Simulation summary

## amorphous GeO2, reaction Ge-O + HCl → Ge-Cl + H-O of one molecule with one Ge-O bond, lowest found in a search over such bonds
rev-vdW-DF2 on r²SCAN+rVV10 geometries results
remark: the same calculation in r2SCAN+rVV10 missed its lab check on reaction energies; a learned potential made the glass; the attacked bond doesn't fully break
product-state energy with the free molecule plus empty glass as the zero of energy (negative = more stable): -0.91 eV

## intermetallic NiAl [Pm-3m, cubic], tensile axis ∥ [210], all other σ_ij = 0
r2SCAN results
remark: past the first instability in r2SCAN
shortest Ni–Ni bond length at peak stress among bonds present in the unstrained crystal: 2.57 Å
maximum Ni-Ni distance at maximum stress among pairs that are neighbors at zero strain: 4.01 Å
shortest Al–Al bond length at peak stress among bonds present in the unstrained crystal: 2.57 Å
maximum Al-Al distance at maximum stress among pairs that are neighbors at zero strain: 4.01 Å
minimum Ni–Al distance at maximum stress among atoms that are neighbors in the unstrained crystal: 2.51 Å
max. Ni-Al interatomic distance at max. stress (zero-strain neighbor list): 2.92 Å

## initially bare anatase TiO2(001) surface at an adsorbed HF coverage of 7.0 nm⁻², 1.28 nm² supercell
HSE06//r²SCAN+rVV10 results
remark: a rebuilt layer, which a real surface needn't reach; the starting surface has a lower form
modification-induced vacuum level shift, measured against the potential deep inside the slab: 0.41 eV

## an extra Co atom in amorphous MgSiO3, charge +3, Fermi level at mid-gap, mean over cells' lowest sites
PBEsol on r²SCAN geometries results
remark: not checked against measurements; a learned potential made the glass
solution energy referenced to bulk Co: 4.41 eV
dissolution energy with respect to a free Co atom: -1.41 eV